Simulation summary

[PET-OMAD-S (machine-learned potential)] Au₅Ge (space group #2): atomic volume = 17 Å³ per atom
[r²SCAN+rVV10] Ge2IBr3 (space group P-3m1): conduction-band effective mass = 0.36 m_e